Task: estimate the SevenNet-0 (machine-learned potential) result for CaMgZn₂Al₂ [#164].
Answer: bulk modulus B 47 GPa